Q: What does HISS+SOC give for D022 TaAl3?
A: The calculated band gap is 0.0 eV.
As measured, it has a band gap of 0 eV (metallic, no gap).